Calculated properties

Formula, Symmetry, System, Theory, Remark, Result
hexacoordinate site on the (100) face of ScF3, -, "reaction Sc(NMe2)* + F* + HNMe2(g) → Sc(NMe2)2* + HF(g) at a top Sc atom (originally bonded to 6 F), in-plane supercell area: 1.62 nm2", rev-vdW-DF2//r2SCAN+rVV10, not checked against measurements; a state may be metastable, reaction energy of the ligand's uptake 1.37 eV
clean Si0.5Ge0.5(001) (2 × 1), -, "band of the rock of BH2 bonded to Si (one mode per cell) at the reacting site after the step BH3(g) → BH2* + H* (at the two atoms of one dimer (bare Si and bare Si)), slab model with a cell area of 2.5 nm²", rev-vdW-DF2, not checked against measurements; the product may have lower forms, "infrared intensity (per cell, field normal to the surface) 0.0 km/mol"
"Zn2SnO4 (P4122):Ce_Sn 12.5%, 1.5×10²¹ cm⁻³", -, "without spin-orbit coupling, periodic arrangement of neutral dopant atoms, undoped bulk r2SCAN cell dimensions", LAK on r2SCAN geometries, not checked against measurements, shift of the valence band edge on doping (aligned at the host's cores) 0.001 eV; spectral weight kept by the valence band edge 96 %; share of the valence band edge on Ce 0.7 %; shift of the conduction band edge on doping (aligned at the host's cores) 0.202 eV; spectral weight kept by the conduction band edge 87 %; share of the conduction band edge on Ce 2.6 %
trivalent Si center back-bonded to two N atoms and one O atom near the Si(001)/Si4O5N2 interface, -, "1.9 Å into the amorphous Si4O5N2 from interface 1, total charge 0, reaction: Si-Cl + H2O → Si-OH + HCl", HISS, one path at one site in one model; not checked against measurements, energy of the initial state relative to the neutral passivated site alone and H2O in the gas -0.21 eV; energy of the final state relative to the neutral passivated site alone and H2O in the gas -0.61 eV
"rhenium cluster containing 3 atoms on alpha-cristobalite SiO2(101), single silanol density 4.9 per nm²", -, unreacted with the surface, rev-vdW-DF2, the same calculation in r2SCAN+rVV10 missed its lab check; may include a change of the surface itself; rests on an intact structure that is metastable against reacting with the surface; the flat form isn't level, energy of the heaped or upright form less the flat-lying form 0.11 eV
HfC, No. 225, "Cr diffusion by exchange with a vacancy, Hf sublattice, paired with V_Hf, rich limits at the elemental references or the onset of spontaneous vacancy formation, other compounds not considered", DFT-r2SCAN, this method missed its lab check; a lower path may be missing; diffusion in real samples may be far faster, activation energy of diffusion with equilibrium vacancies (Hf-rich) 12.39 eV; activation energy of diffusion with equilibrium vacancies (C-rich) 10.95 eV
amorphous Ga-Zn oxide (Ga:Zn = 1:2), -, "Zn atom (bonded to 5 O; 3.45 Å from the defect) at an O vacancy (charge +2; the missing O was bonded to 1 Ga and 2 Zn; nearest metals Zn at 1.8 Å, Ga at 1.9 Å, Zn at 2.2 Å, Ga at 3.1 Å and Zn at 3.4 Å)", DFT-r2SCAN, such values missed their lab check; a learned potential made the glass; includes a lasting rearrangement of the glass, quadrupole coupling C_Q of ⁶⁷Zn 20.1 MHz; field-gradient asymmetry η 0.89
amorphous Ga-Zn-O with Ga:Zn = 2:1, -, "O atom (bonded to 2 Ga and 1 Zn; 2.77 Å from the defect) at an O vacancy (charge +2; the missing O was bonded to 2 Ga and 1 Zn; nearest metals Ga at 1.9 Å, Ga at 2.2 Å, Zn at 2.5 Å, Ga at 3.4 Å and Ga at 3.5 Å)", DFT-r2SCAN, such values missed their lab check; a learned potential made the glass, quadrupole coupling C_Q of ¹⁷O 4.73 MHz; field-gradient asymmetry η 0.79
reaction Ru(cymene)(chd)* → Ru(chd)* + cymene* on Ru(10-15) precovered with 5.9 O per nm², -, "1.69 nm² cell, chd: 1,3-cyclohexadiene, cymene: p-cymene", r2SCAN+rVV10//rev-vdW-DF2, "the same calculation in rev-vdW-DF2 missed its lab check on clean surfaces' barriers; the barrier may be far too high, as the path may not begin at the reactant's lowest pose; the layer rearranges into a higher form than its reference, and a lower one may exist; the search may have missed a lower arrangement of the layer; the path may rise further; only an estimate, as no saddle converged", energy of the transition state relative to the gas-phase reactant -2.87 eV
a-InGaZnO (In:Ga:Zn = 1:4:1), -, "Ga atom (bonded to 6 O; 3.61 Å from the defect) at interstitial H (charge -1; as a hydroxyl; nearest metals Ga at 2.5 Å, Ga at 2.6 Å, In at 2.8 Å, Ga at 2.8 Å and Ga at 3.6 Å)", LAK on r2SCAN geometries, "such values missed their lab check; a learned potential made the glass; metals trap two of the electrons, and in HSE06 such forms are almost never as stable as charge +1", quadrupole coupling C_Q of ⁷¹Ga -23.0 MHz
second transition state in the aqueous cleavage of the Si-O bond of Si(CF3)(OH)2-OSiH3 (a cluster model of a low-k film or a silane's monolayer) by water (helped by H3PO4), -, "3 further explicit waters, etchant at 1 mol/L, associative path; at this point: 2 H transfers", B3LYP-D4/C-PCM, -, Si-O distance (bond to the leaving group) 1.652 Å; magnitude of the imaginary frequency 442 cm-1
atomic H adsorbed on Al-terminated RuAl(100) precovered with 2.5 Me-amd per nm², -, "1.61 nm² cell, Me-amd: N,N'-dimethylacetamidinate", rev-vdW-DF2, -, shortest bond from adsorbate H to surface Al 1.65 Å
bixbyite In2O3, Ia-3, "Se on O's site, net spin 0 μB at charge +4 and 1 μB at charge +3", DD-r2SCAN, it has rearranged away from the named sites; one charge is never the lowest (negative U), transition level above valence band (+4/+3) 2.41 eV; transition level below conduction band (+4/+3) 1.11 eV
Ge segregant at the N-terminated Mo(110)/TiN(111) coincidence interface, -, "one solute per 0.98 nm² of interface, lattice-matched at 14:13 surface cells with a 0.8° twist, mismatch strain of 0.2% and -2.7% taken up by TiN", DFT-r2SCAN, "not checked against measurements; an idealized interface, with no sites tried inside the TiN; the fracture surfaces are metastable", free-surface segregation energy from a substitutional site in bulk Mo (negative if bound) (solute on the Mo fracture surface) -2.16 eV
HfBr4 adsorbate on the Hf/N-terminated HfN(100) facet, -, -, detailed balance with unit sticking on RPBE//rev-vdW-DF2, the same calculation in rev-vdW-DF2 missed its lab check on binding energies, log10 of the desorption rate constant in s⁻¹ (200 °C) -8.8; log10 of the desorption rate constant in s⁻¹ (300 °C) -4.2; log10 of the desorption rate constant in s⁻¹ (400 °C) -0.9
unmodified rhodium (111), -, "ordered monolayer of the thiol C11H22S (R-SH → RS* + ½ H2, R = undec-10-enyl), packing density 4.02 molecules/nm², 1 per supercell", r2SCAN+rVV10 on rev-vdW-DF2 geometries, this kind of calculation missed its lab check; such changes were mostly too negative, change in work function on coating -1.26 eV
amorphous In-Zn oxide (In:Zn = 1:3), -, "Zn atom (bonded to 4 O and 1 H; to 4 O without the defect; 1.79 Å from the defect) at an O vacancy with one H 2.4 Å away (charge -1; as H on metal; the missing O was bonded to 1 In and 3 Zn; the metals nearest to the vacant site are In at 1.7 Å, Zn at 1.8 Å, Zn at 2.0 Å, Zn at 2.3 Å and In at 3.3 Å)", LAK on r2SCAN geometries, "such values missed their lab check; a learned potential made the glass; it may ionize in a larger cell; metals trap two of the electrons, and in HSE06 such forms are almost never as stable as charge +1", quadrupole coupling C_Q of ⁶⁷Zn 30.6 MHz
pristine monoclinic HfO2(001), -, "surface Hf atom (bonded to 4 O and 2 H, and to Si of the adsorbate; 0.8 Å below the adsorbate-free surface's top heavy atom) beside intact adsorbed Si2H6, areal coverage of 0.95 per square nanometer", HSE06 ΔSCF on r2SCAN+rVV10 geometries, "its lab check passed, but had no case like this; the surface is metastable, as it has a lower form; its calibration, in a metal, may not carry over; at best metastable, as a reacted form is lower; a bond of the surface opens; less sure for a transition metal in a compound", "core-level Hf 4f7/2 binding energy (from the vacuum level of the adsorbate-free surface, calibrated to one measured line) 21.92 eV"
rutile (TiO2), -, "vanadium-on-Ti substitution, charge 0, spin 1/2, about C2v symmetry, nucleus: Ti with 6 O at 1.94 to 1.98 Å, 3.58 Å from the atom with the most spin, mean of 4 alike", PBEsol on HSE06 geometries, hardly checked against measurements for such a metal; its structure isn't quite that of the measured centre, isotropic ⁴⁷Ti hyperfine coupling a -2.83 MHz; axial ⁴⁷Ti hyperfine coupling b (A∥ = a + 2b) -0.41 MHz
the gas-phase insertion TiCl4 + SiHCl → Ti(SiHCl2)Cl3, -, -, ωB97X-D3(BJ), -, Hirshfeld charge on the Ti in the product 0.35 e; Hirshfeld charge on the Si in the product 0.22 e
B–O bond cleavage in B(OH)2-OSi(OH)3 (a borosilicate glass cluster model) by H3PO4 in aqueous solution, -, "microsolvated by 4 extra waters, 1 mol/L etchant, associative route", r2SCAN-D4/SMD//B3LYP-D4, this method missed its lab check, "Gibbs energy of the reactant complex relative to the separated reactants (25 °C) 5.7 kJ/mol; Gibbs energy of the first transition state relative to the separated reactants (B-O forms, 25 °C) 29.2 kJ/mol; Gibbs energy of the first intermediate relative to the separated reactants (adduct, 25 °C) 19.8 kJ/mol; Gibbs energy of the second transition state relative to the separated reactants (H transfer, 25 °C) 37.8 kJ/mol; Gibbs energy of the second intermediate relative to the separated reactants (adduct, 25 °C) 37.5 kJ/mol; Gibbs energy of the third transition state relative to the separated reactants (B-O breaks, 25 °C) 46.8 kJ/mol"
a-InGaZnO (In:Ga:Zn = 1:1:2), -, "O atom (bonded to 1 In and 3 Zn; 2.81 Å from the defect) at an O vacancy with one H 4.8 Å away (charge -1; as H on metal; the missing O was bonded to 1 In and 2 Zn; the metals nearest to the vacant site are In at 1.4 Å, Zn at 2.0 Å, Zn at 2.5 Å, Zn at 3.1 Å and Zn at 3.3 Å)", LAK on r2SCAN geometries, "such values missed their lab check; a learned potential made the glass; metals trap two of the electrons, and in HSE06 such forms are almost never as stable as charge +1; the sign means little, as η is near 1", quadrupole coupling C_Q of ¹⁷O 1.43 MHz
monoclinic HfO2(001) on amorphous SiO2, -, O atom (bonded to 4 Hf at 2.13 to 2.37 Å; 2.1 Å from the defect's centre; 5.2 Å into the monoclinic HfO2 from the interface) at an O vacancy (charge +2; 5.9 Å into the monoclinic HfO2 from the interface) in a stack, HSE06 ΔSCF, atoms' shifts narrowly missed their lab check; one small model of the interface, core-level O 1s binding-energy shift (relative to the mean line inside the monoclinic HfO2 without the defect) 1.12 eV
the first intermediate in the aqueous cleavage of the Sn-O bond of Sn(CH3)(OH)2-OSn(OH)2CH3 (a cluster model of a tin-oxo resist) by H2O2 (keeping its O-O bond), -, "3 further explicit waters, etchant at 1 mol/L, a path on which the metal first binds the new group; at this point: with the bond whole and a new group other than water on the metal", ωB97M-V/SMD//B3LYP-D4, -, Sn-O Wiberg bond order (bond to the leaving group) 0.36; intrinsic atomic orbital charge on the leaving O -0.86 e